First-principles data

An O atom (bonded to 1 In, 2 Ga and 1 Zn; 2.61 Å from the defect) at an O vacancy holding one H (charge -1; as H on metal; the missing O was bonded to 3 In and 1 Zn; nearest metals Zn at 1.7 Å, In at 2.0 Å, In at 2.3 Å, In at 2.3 Å and Zn at 3.0 Å) in amorphous InGaZnO4 was studied in DFT (r2SCAN) (remark: not checked against measurements; a learned potential made the glass; it may ionize in a larger cell; metals trap two of the electrons, and in HSE06 such forms are almost never as stable as charge +1; without the cell's charged background, about 0.2 eV higher per unit of positive charge; with the core hole its sign may differ), where its initial-state oxygen 1s core-electron binding energy minus its mean value in the film without defects equals 0.53 eV and its ΔE_B(O 1s, initial state) with respect to the same site in the defect-free cell equals 0.08 eV.